Simulation summary

crystal & space group & case & functional & remark & result \\
\hline
Ta$_2$NbRu$_3$ & P4/mmm & at p = 5 GPa & PBEsol & - & DOS near E$_F$ (about ±0.2 eV) 0.777 states/eV per atom \\
Ca$_2$IrZnC & P4/mmm & at p = 5 GPa & PBEsol & - & DOS near E$_F$ (about ±0.2 eV) 0.452 states/eV per atom \\
Mn$_8$Sn & I4/mmm & - & r2SCAN & - & DOS near E$_F$ (about ±0.2 eV) 1.004 states/eV per atom; Hill shear modulus 113.9 GPa; Young's modulus (Voigt–Reuss–Hill average) 296.2 GPa; C$_{11}$ 397.4 GPa; C$_{12}$ 143.5 GPa; C$_{13}$ 199.2 GPa \\
RuNi$_2$Si$_2$ & I4/mmm & - & PBEsol+SOC & - & DOS near E$_F$ (about ±0.2 eV) 0.444 states/eV per atom \\
Mg$_6$CuGa$_2$ & P-62m & - & MS2 & - & DOS near E$_F$ (about ±0.2 eV) 0.376 states/eV per atom \\
TiMoPt$_4$Ag$_2$ & P-4m2 & - & r2SCAN & - & DOS near E$_F$ (about ±0.2 eV) 0.482 states/eV per atom; spin polarisation of the electronic states near the Fermi level 65.49 %; maximum site-projected spin moment 2.488 μ_B \\
2H-niobium(IV) selenide & P6$_3$/mmc & +4.5% [1-100] uniaxial strain & r2SCAN+D3(BJ) & - & DOS near E$_F$ (about ±0.2 eV) 0.944 states/eV per atom; ΔE vs. the undeformed cell 17.74 meV/atom; stress along the uniaxial loading direction (positive for tension) 5.680 GPa \\
Ni$_4$Rh$_5$Cu & P4/mmm & using the Ni$_4$Pt$_5$Cu cell parameters & HSE06 & doubtful: a missing or small moment may come from starting with too little spin, or none & DOS near E$_F$ (about ±0.2 eV) 0.911 states/eV per atom \\
Co3PtCu & R3m & at 5 GPa & r2SCAN & - & DOS near E$_F$ (about ±0.2 eV) 0.684 states/eV per atom; spin polarisation of the electronic states near the Fermi level -59.78 %; maximum site-projected spin moment 1.972 μ_B \\
Sc$_3$CrN & Pm-3m & - & PBEsol & not the ground state & DOS near E$_F$ (about ±0.2 eV) 1.313 states/eV per atom; spin polarisation of the electronic states near the Fermi level 0.36 %; Hill shear modulus 41.41 GPa; Young's modulus (Voigt–Reuss–Hill average) 109.0 GPa; C$_{11}$ 129.2 GPa; C$_{12}$ 84.33 GPa \\
BaScB2O6 & R-3 & - & LDA & - & DOS near E$_F$ (about ±0.2 eV) 0.493 states/eV per atom \\
ZrMoS2Te2 & P-6m2 & on the lattice of TiMoS2Te2 & HSE12 & - & DOS near E$_F$ (about ±0.2 eV) 0.467 states/eV per atom \\
CoPtNi$_2$Al$_4$ & I4mm & - & PBEsol & - & DOS near E$_F$ (about ±0.2 eV) 0.607 states/eV per atom; Hill shear modulus 57.96 GPa; Young's modulus (Voigt–Reuss–Hill average) 157.3 GPa; C$_{11}$ 302.6 GPa; C$_{12}$ 76.99 GPa; C$_{13}$ 173.5 GPa \\
Ba$_2$PdNiSb$_2$ & P-6m2 & biaxially strained by +1.2% in the (0001) plane & HISS & doubtful: the cells may be in different spin or electronic states, so their differences needn't come from the stated change & DOS near E$_F$ (about ±0.2 eV) 0.362 states/eV per atom; spin polarisation of the electronic states near the Fermi level -48.16 %; maximum site-projected spin moment 0.936 μ_B; ΔE vs. the undeformed cell -8.231 meV/atom; direction-averaged in-plane stress σ$_{ip}$ (positive for tension) 0.205 GPa \\
Pd$_2$CuSn & P4/mmm & at p = 4 GPa & LDA & - & DOS near E$_F$ (about ±0.2 eV) 0.393 states/eV per atom; mean Fermi velocity ⟨v$_F$⟩ 6.890 10⁵ m/s \\
Mg$_2$Ag$_3$PdAl$_4$ & P1 & +2.4% [100] uniaxial strain, lateral dimensions fixed & r2SCAN & - & DOS near E$_F$ (about ±0.2 eV) 0.276 states/eV per atom; ΔE vs. the undeformed cell 4.420 meV/atom; stress along the uniaxial loading direction (positive for tension) 3.094 GPa \\